First-principles data

a two-atom system of uncharged Kr and Ta in free space (lowest electronic state found, head-on collision, by centre-of-mass energy) was studied in scalar-relativistic r2SCAN (remark: not checked against measurements), where its distance of closest approach at 300 eV equals 0.928 Å, its distance of closest approach at 1000 eV equals 0.683 Å and its distance of closest approach at 3000 eV equals 0.505 Å.
Within B2GP-PLYP-D3(BJ)//ωB97X-D3(BJ), the gas-phase ion-pair dissociation e⁻ + ScCl2 → ScCl⁺ + Cl⁻ + e⁻ (remark: not checked against measurements) is found to have a 0 K thermochemical threshold energy of 7.96 eV.